Simulation summary

A neutral native Zn interstitial in Mn1 S2 Zn1 (Cm, monoclinic) (relative to the pure elements, supercell of 32 atoms) was studied in MACE-MPA-0 (machine-learned potential), where its energy of formation equals 0.7 eV.
A neutral Ti antisite on the Hf site (site 3 of 4) in C2 Hf4 N3 Ti1 (Cm, monoclinic) (relative to the pure elements, supercell of 30 atoms) was studied in optB88-vdW (remark: doubtful: it includes the strain energy of another functional's geometry), where its energy of formation equals 0.2 eV.
The neutral Ga vacancy (site 3 of 4) in Ga4 S2 Se1 Te1 (P3m1, trigonal) (relative to the pure elements, supercell of 32 atoms) was studied in PBE+D3(BJ) (remark: doubtful), where its energy of formation equals 2.9 eV.
A neutral Cl vacancy in rock-salt AgCl (Fm-3m) (32-atom cell, Ag-rich) was studied in DFT (r2SCAN) (remark: doubtful: it includes the strain energy of another functional's geometry), where its energy of formation equals 0.6 eV.
A neutral Br antisite on the Cl site in Br1 Cl1 H2 Sr2 (P4mm, tetragonal) (relative to the pure elements, supercell of 24 atoms) was studied in DFT (PBEsol), where its energy of formation equals 0.4 eV.
Within DFT (PBEsol), the neutral Al vacancy (site 3 of 3) in Al3 In1 O6 (R3, rhombohedral) (relative to the pure elements, supercell of 40 atoms) is found to have an energy of formation of 12.0 eV.
A neutral Ge antisite on the C site (site 2 of 2) in C3 Ge1 Si4 (Amm2, orthorhombic) (relative to the pure elements, supercell of 32 atoms) was studied in PET-OMAD-S (machine-learned potential), where its energy of formation equals 1.2 eV.
A neutral V-on-Ta antisite (site 1 of 2) in Ta2NbVN4 (Cm) (24-atom cell, from the pure elements) was studied in DFT (PBE), where its energy of formation equals 0.2 eV.
A neutral native Si interstitial in Mo1 Pt2 Si3 (Pmc2<sub>1</sub>, orthorhombic) (relative to the pure elements, supercell of 24 atoms) was studied in DFT (PBE) (remark: doubtful: it includes the strain energy of another functional's geometry), where its energy of formation equals 4.0 eV.
A neutral Zn antisite on the Hg site in Hg1 Se2 Te2 Zn3 (Pmm2, orthorhombic) (relative to the pure elements, supercell of 32 atoms) was studied in DFT (LDA) (remark: doubtful: it includes the strain energy of another functional's geometry), where its energy of formation equals -0.5 eV.
Within DFT (PBE), a neutral Se-on-S antisite in Zn4TeSe2S (P-42m) (32-atom cell, from the pure elements) (remark: doubtful: it includes the strain energy of another functional's geometry) is found to have an energy of formation of 0.3 eV.
Within SevenNet-l3i5+D3(BJ) (machine-learned potential), a neutral Mg vacancy (site 2 of 3) in Mg3CdZn2Se6 (P3m1) (36-atom cell, from the pure elements) is found to have an energy of formation of 4.3 eV.